- bare ruthenium(0001), reaction Ru(tmm)(CO)3 → Ru(tmm)(CO)3* (between the inhibitors; Ru(tmm)(CO)3 = tricarbonyl(trimethylenemethane)ruthenium) at a full inhibitor layer of (3-aminopropyl)triethoxysilane (bound by APTES → SiC9H22NO3* + ½ H2; 1.3 per nm²), at a gas pressure of 10 Pa, in a 1.57 nm² simulation cell: transition-state theory on rev-vdW-DF2//r2SCAN+rVV10 (remark: not checked against measurements; from a constrained structure, not a true saddle; the top may be a constrained point on the way into the layer; with estimated vibrations) log10 of the net rate per site in s⁻¹ at 150 °C, for this reaction in the absence of competing ones -2.9, log10 of the net rate per site in s⁻¹ at 250 °C, for this reaction in the absence of competing ones -2.6, log10 of the net rate per site in s⁻¹ at 350 °C, for this reaction in the absence of competing ones -2.4
- disordered RuO2 layer on Ru(0001), with 3.8 OH per nm² (a model of ruthenium's native oxide), reaction MoCl5 → MoCl4* + Cl* at a full inhibitor layer of acetylacetone (enol) (bound by Hacac + OH* → C5H7O2* + H2O; 2.5 per nm²), 1.57 nm² cell, gas at 10 Pa: transition-state theory on r2SCAN+rVV10 (remark: not checked against measurements; one patch of a glass that a learned potential made; the product can fall back, so it assumes a further step that takes 1 s; with estimated vibrations) log10 of the net rate per site in s⁻¹ at 250 °C, for this reaction in the absence of competing ones 3.8, log10 of the net rate per site in s⁻¹ at 400 °C, for this reaction in the absence of competing ones 0.4, log10 of the net rate per site in s⁻¹ at 550 °C, for this reaction in the absence of competing ones -2.3